1. InP, hydrogen interstitial, charge +1: hybrid DFT (HSE06) d(H–P) to the closest P atom 1.41 Å, d(H–In) to the closest In atom 2.16 Å, H–In distance (2nd to 4th nearest In atoms) 3.19 Å
2. pristine (-111) facet of m-HfO2, surface Hf atom (bonded to 6 O and H, and to C of the adsorbate; 1.5 Å below the adsorbate-free surface's top heavy atom) beside intact adsorbed Hf(NEtMe)4, coverage 0.76 per nm²: HSE06 ΔSCF on r²SCAN+rVV10 geometries (remark: its lab check passed, but had no case like this; its calibration, in a metal, may not carry over; less sure for a transition metal in a compound) Hf 4f7/2 XPS binding energy referred to the vacuum level of the surface before adsorption and calibrated to a single measured peak 21.56 eV
3. wurtzite GaN with Sc on 41.7% of the cation sites, (0001) film at -3% biaxial strain, one quasi-random Ga28Sc20N48 cell, uniform polarization reversal through the layered hexagonal structure: HSE06 on r²SCAN+rVV10 geometries calculated band gap (at the transition state) 3.40 eV
4. gas-phase reaction Si(OH)(OtBu)3 + HF → SiF(OH)(OtBu)2 + tBuOH: ωB97M-V//PBE0-D3(BJ) (remark: not checked against measurements) 298 K reaction enthalpy -32.7 kJ mol⁻¹, Gibbs free energy of reaction at 298 K and 1 bar -49 kJ mol⁻¹, Gibbs free energy of reaction at 500 K and 1 bar -61 kJ mol⁻¹, Gibbs free energy of reaction at 700 K and 1 bar -73 kJ mol⁻¹
5. Ba3Cd2As4 in C2/m, r2SCAN structure, axes b < c < a: r²SCAN + Boltzmann transport with a constant mean free path (remark: not checked against measurements; without dispersion, so weakly bound layers or chains may lie too far apart; its Fermi surface is small, so slight doping could change this greatly; it has a gap, or nearly one, in some functional, so may be no metal) transverse orbital magnetoresistance Δρ/ρ at Bλ = 100 T nm (averaged over three axes) 7.0 %, transverse orbital magnetoresistance Δρ/ρ at Bλ = 1000 T nm (averaged over three axes) 170 %, longitudinal orbital magnetoresistance Δρ/ρ at Bℓ = 100 T nm, averaged over three axes 4.1 %, longitudinal orbital magnetoresistance Δρ/ρ at Bℓ = 1000 T nm, averaged over three axes 41 %
6. NH3 on clean NiO(100), coverage 0.73 per nm², intact: HSE06-D3//r²SCAN+rVV10 (remark: not checked against measurements; no Hubbard U) E_ads (negative for stable adsorption) -0.90 eV
7. a-Al2SiO5, reaction Al-O + HF → Al-F + H-O of one molecule with one Al-O bond, at one 1.75 Å bond picked as typical, with the attacked Al bonded to 4 O, and the leaving O to 3 Al at angles of 93° and 146° to the bond: r²SCAN+rVV10 (remark: a learned potential made the glass; other bonds change too; rough, as the saddle's unstable mode wasn't resolved; a higher saddle may lie on the way) ZPE correction to the TS energy (relative to the gas-phase molecule and the empty glass) 0.02 eV
8. Si, substitutional fluorine dopant, charge +1, F relaxed off the site, no free-carrier scattering, 1e20 defects/cm³: PBEsol (partly with r²SCAN force constants) + T-matrix and Boltzmann transport (remark: the same calculation in r2SCAN missed its lab check on dopants that give free carriers; from a small supercell, whose images affect the defect strongly; rough, as an atom is too loosely held to be harmonic) average inverse relaxation time for phonon-defect scattering at 1 THz (mass term only) 0.0033 ns⁻¹, average inverse relaxation time for phonon-defect scattering at 1.5 THz (mass term only) 0.018 ns⁻¹, average inverse relaxation time for phonon-defect scattering at 2 THz (mass term only) 0.063 ns⁻¹, average inverse relaxation time for phonon-defect scattering at 3 THz (mass term only) 0.69 ns⁻¹, average inverse relaxation time for phonon-defect scattering at 4 THz (mass term only) 3.9 ns⁻¹, average inverse relaxation time for phonon-defect scattering at 6 THz (mass term only) 8.4 ns⁻¹
9. Cu2O(111) (clean surface), Cl atom (in Cl3Hf; bonded to Hf, and to Cu of the surface; one of 2 alike) of the adsorbed product of the step HfCl4 → HfCl3* + Cl*, coverage 0.81 per nm²: r²SCAN on r²SCAN+rVV10 geometries (remark: another termination may be more stable; the surface is metastable, as it has a lower form; the product may have lower forms; less sure, as electrons probably drifted into a level that the hole pulls down) Bader charge on core-ionised Cl, counting the hole's positive charge 0.03 e, adsorbate Bader electron gain in the core-hole state (overstates charge transfer) 0.30
10. gas-phase reaction [Be(OMe)2]2 → 2 Be(OMe)2: PBE0-D3(BJ) (remark: not checked against measurements) dissociation enthalpy at 298 K 237.1 kJ mol⁻¹, reaction entropy ΔSr (298 K, 1 bar) 242 J/(mol K)
11. As(OH)⁺ + O + 2e⁻ channel in electron ionization of gaseous AsO(OH): ωB97M-V//ωB97X-D3(BJ) (remark: not checked against measurements) thermochemical threshold Eth(0 K) 13.89 eV
12. gas-phase electron-impact dissociative ionization PtH + e⁻ → H⁺ + Pt + 2e⁻: r²SCAN-D4//ωB97X-D3(BJ) (remark: not checked against measurements; a ground state's spin is unsure) thermochemical threshold Eth(0 K) 17.14 eV
13. short-circuited RuO2(100)/Pca2_1-HfO2(001)/RuO2(100) heterostructure with each electrode terminated by its O plane, 8 cation planes thick, rutile RuO2 strained to fit the film, abrupt single-domain model, polarization counted from cubic fluorite: PBEsol with a finer k-mesh on r²SCAN+rVV10 geometries (remark: the same calculation in HSE06 missed its lab check; an electrode reconstructed; sensitive to spin) electron Schottky barrier height with polarization pointing away from the interface 3.55 eV, n-type SBH (polarization into the interface) 2.01 eV, p-type SBH (polarization away from the interface) 0.79 eV, hole SBH at the interface on the head side of the polarization vector 2.34 eV
14. atomic H adsorbed on Al-terminated θ-CuAl2(001) precovered with 4.1 CH3 per nm², 1.46 nm² cell: optB88-vdW//rev-vdW-DF2 (remark: the same calculation in rev-vdW-DF2 missed its lab check on clean surfaces; the surface itself rearranges) formation energy referenced to gas-phase H2 -0.21 eV, change in adsorbate binding energy from the clean surface (positive = weakened, negative = strengthened) -0.07 eV
15. the gas-phase reaction YCp2(hmds) → YCp2 + hmds, hmds: bis(trimethylsilyl)amido: a collision-limit estimate on r²SCAN-D4//PBE0-D3(BJ) (remark: not checked against measurements) log10 k∞ (s⁻¹), upper bound, 200 °C -27.6, log10 k∞ (s⁻¹), upper bound, 300 °C -19.0, log10 k∞ (s⁻¹), upper bound, 400 °C -12.9
16. reaction H2O* + O* → 2 OH* on Si-terminated tetragonal MoSi2(112): optB88-vdW//rev-vdW-DF2 (remark: not checked against measurements) ΔE of reaction with adsorbates at infinite separation -1.36 eV
17. gas-phase reaction [Sr(OH)2]2 → 2 Sr(OH)2: CCSD(T)//PBE0-D3(BJ) (remark: not checked against measurements) dissociation enthalpy at 298 K 265.1 kJ mol⁻¹
18. a free-standing (001) film of 6 cation layers cut from β (C2/m) Ga2O3, indexed on a 12.2 × 3.0 × 5.8 Å cell, 2×1 cell, with 4 HF taken up on each face per 37 Å² cell: r²SCAN+rVV10 (remark: not checked against measurements) average q_Bader of surface O bound to 3 cations -1.29 e, mean surface M–(μ_4-O) bond distance 2.01 Å, average q_Bader of surface O bound to 4 cations -1.31 e, mean cation–OH bond distance for 2-fold coordinated OH at the surface 1.90 Å, average Bader charge of surface OH bonded to 2 cations -0.61 e, average Bader charge of surface H2O not bonded to any cation 0.08 e
19. initially bare wurtzite ZnO(10-10), after replacing 4.5 O per nm² by 2 Cl each, 1.34 nm² cell: r²SCAN+rVV10 (remark: a rebuilt layer, which a real surface needn't reach) number of cleaved back bonds in the supercell 1
20. bare Cu(111) as against amorphous SiO2 with 4.1 × 10¹⁴ OH/cm², initial uptake of HfCl4 after the inhibitor (dimethylamino)trimethylsilane (100 Pa; a layer with a one-molecule gap in each cell wherever it stays), precursor at 10 Pa: transition-state theory on optB88-vdW//r²SCAN+rVV10 (no better than guessing on published processes) (remark: r2SCAN+rVV10 missed its lab check on sticking probabilities; first steps on ideal surfaces, not a film's selectivity; one patch of a glass that a learned potential made; the limits are for a further step that takes 1 s or no time; the slab has a lower form; this approach missed its lab check on selectivity; uptake on SiO2 may be too high) log10 uptake-rate ratio, Cu(111) over SiO2, at 150 °C (lower bound) -7.7, log10 uptake-rate ratio, Cu(111) over SiO2, at 250 °C (lower bound) -8.6, upper estimate of log10 of the uptake rate on Cu(111) relative to SiO2 at 150 °C 0.4, upper estimate of log10 of the uptake rate on Cu(111) relative to SiO2 at 250 °C 1.0
21. methylated amorphous SiO2 (a model of SiOCH), with 2.8 Si-CH3 and 1.4 OH per nm², phenylphosphonic acid adsorbed, 1.45 nm² cell, gas at 10 Pa: transition-state theory on optB88-vdW//r²SCAN+rVV10 (remark: not checked against measurements; one patch of a glass that a learned potential made; the slab may have a lower form) base-10 logarithm of the equilibrium fractional coverage of the intact adsorbate at 250 °C, without reactions -0.4
22. isolated neutral Mg–Cd atom pair, lowest electronic state found, relative to the separate atoms: scalar-relativistic MP2 (remark: not checked against measurements) interaction potential at an internuclear distance of 0.2 Å 10396.7 eV, interaction potential at an internuclear distance of 0.25 Å 6386.4 eV, interaction potential at an internuclear distance of 0.3 Å 4210.6 eV, interaction potential at an internuclear distance of 0.35 Å 2939.9 eV, interaction potential at an internuclear distance of 0.4 Å 2102.5 eV, interaction potential at an internuclear distance of 0.45 Å 1514.3 eV
23. amorphous In-Ga-O with In:Ga = 1:1, In atom (neighbours O at 2.08, 2.13, 2.13, 2.17 and 2.26 Å; nearest metal Ga at 3.02 Å; 2.52 Å from the defect) at an O vacancy (charge +1; the missing O was bonded to 3 In and 1 Ga; nearest metals In at 2.1 Å, In at 2.2 Å, In at 2.5 Å, Ga at 3.2 Å and Ga at 3.2 Å): LAK on r²SCAN geometries (remark: not checked against measurements; a learned potential made the glass; the isotropic part lacks core polarization; this form is never the stable one in HSE06) Fermi contact term for ¹¹⁵In 235 MHz, principal hyperfine parameter Aii of ¹¹⁵In (smallest in magnitude) 223 MHz, principal value of A(¹¹⁵In) with the second-largest magnitude 225 MHz, ¹¹⁵In hyperfine interaction along the principal axis of strongest coupling 257 MHz
24. amorphous InGaZnO4, O atom (bonded to 2 In and 2 Zn; 3.14 Å from the defect) at interstitial H (charge +1; as a hydroxyl; nearest metals In at 2.5 Å, Ga at 2.5 Å, Zn at 2.5 Å, In at 2.5 Å and In at 3.0 Å): LAK on r²SCAN geometries (remark: such values missed their lab check; a learned potential made the glass) electric quadrupole coupling constant C_Q of the O-17 nucleus -1.24 MHz
25. monoclinic P21/c ZrO2 co-doped with Ga (3.12%) and Ta (3.12%) on the cation sublattice, stress-free, one quasi-random Zr30GaTaO64 cell: r²SCAN+rVV10 (remark: not checked against measurements) energy difference from the polar Pca2_1 phase, E − E(Pca2_1) -34.1 meV per formula unit
26. Y-O bond breaking by acid hydrolysis (H3O⁺, aqueous) in the Y(OH)2(H2O)-OY(OH)2(H2O) cluster model of Y2O3, 3 further explicit waters, etchant at 1 mol/L, hydrolysis: r²SCAN-D4/SMD//B3LYP-D4 (remark: this method missed its lab check; the change with temperature is unreliable; the metal has fewer neighbors than in many solids, so may react far more easily than its film; the metal may hold too few waters; ωB97M-V's barriers on metals are below measured ones; forms with a further bridge, which can be much lower, were left out) log₁₀(k_TST/s⁻¹) per bond (80 °C, [etchant] = 1 M) 5.5, log₁₀(k_TST/s⁻¹) per bond (160 °C, [etchant] = 1 M) 6.5
27. Σ5 (210) twin boundary in B20 CoSi: r²SCAN + Landauer transport (remark: this method missed its lab check on pure metals' clean boundaries; sensitive to the cell, as the crystal has few channels; may not be converged) spin-up resistance-area product 86.3 fΩ m², spin-down RA product 117 fΩ m²
28. NiSi in Pnma, Sn on Si's site: DFT (r2SCAN) defect relaxation volume (192-site supercell) 9.6 Å3, distance from the point-defect atom to the closest nickel atom 2.44 Å, Sn defect-atom offset from the site center, Δr 0.10 Å, Q_Bader(Sn), defect atom 0.60 e
29. pristine W(110), full inhibitor layer of 3-hexyne (bound by hexyne → C6H9* + ½ H2), 1.48 nm² cell, 3.4 molecules per nm²: rev-vdW-DF2//r²SCAN+rVV10 (remark: r2SCAN+rVV10 missed its lab check on layers' densities and losses) reaction energy per molecule, averaged over the layer -3.43 eV, re-adsorption reaction energy of the least strongly bound molecule -2.61 eV
30. perovskite-type BaTiO3 in which hafnium replaces 3 of the titanium atoms in 8 formula units, one quasi-random cell, stress-free, space group Cm, pseudocubic axes a ≤ b ≤ c, single domain at 0 K and fixed strain: DFT (PBEsol) (remark: the same calculation in r2SCAN+rVV10 missed its lab check; the cell is polar, so this may be a frozen ferroelectric's response) smallest principal component of the static permittivity tensor 39.7, intermediate principal static relative permittivity 49.1, largest principal component of the total (electronic + ionic) static dielectric tensor 51.4
31. 3C-SiC crystal (F-43m) with 1.5×10²¹ bismuth atoms per cubic centimeter incorporated on 3.12% of its carbon sites, periodic array of neutral dopants, at the undoped r2SCAN lattice, no spin-orbit coupling: LAK on r²SCAN geometries (remark: the same calculation in HSE06 missed its lab check) calculated change in Eg on adding as many electrons to the undoped host in jellium -0.051 eV, electron optical effective mass (undoped host, same electron concentration, jellium background) 0.377 mₑ, unscreened plasma energy ħω_p of the undoped host at the same electron density in jellium 2.35 eV
32. hydroxylated monoclinic ZrO2(-111), with 4.5 bridging OH per nm², reaction C5H7O2* + H2 → Hacac + H* at a full inhibitor layer of acetylacetone (enol) (bound by Hacac + OH* → C5H7O2* + H2O; 3.0 per nm²), 1.33 nm² cell, gas at 10 Pa: transition-state theory on optB88-vdW//r²SCAN+rVV10 (remark: r2SCAN+rVV10 missed its lab check on layers' densities and losses) Arrhenius activation energy at 250 °C, relative to the adsorbed state 2.31 eV, base-10 logarithm of the unimolecular rate constant from the adsorbed state in s⁻¹ at 250 °C -10.5, lg(k_rev/s⁻¹), T = 250 °C 11.5, Ea for desorption of the gaseous product (Arrhenius, 250 °C) 0.79 eV, log10 of the desorption rate constant of the gaseous product in s⁻¹ at 250 °C 11.4, log10 of the reactive sticking coefficient at 250 °C -24.6